Crystal	Space group	Theory	Remark	Formation enthalpy [eV/atom]
Zr5MoC2N4	P-6m2	PBEsol	-	-1.22
Fe7Ga	Fm-3m	MS-B86bl	doubtful: it includes the strain energy of another functional's geometry	-0.01
NaGaSnO4	I-4	LDA	-	-1.94
CuAgB2S4	I-4	PBEsol	-	-0.33
LiSnBi	R-3m	r2SCAN	-	-0.20
In2Ga5P3As4	R3m	r2SCAN+D4	doubtful: it includes the strain energy of another functional's geometry	-0.42
TiVB4	P6/mmm	PET-MAD-S 1.6 (machine-learned potential)	-	-0.97
LaZnSi3	I-4m2	r2SCAN	-	-0.26
Zn5S2Se2Te	Imm2	PBEsol	-	-0.65
CaAgO2	C2/m	BEEF-vdW	-	-1.64
Hf2Ta3NbN6	P-6m2	PBEsol	-	-1.44
Zr2W3N5	P-6m2	HSE06	doubtful: it includes the strain energy of another functional's geometry	-0.74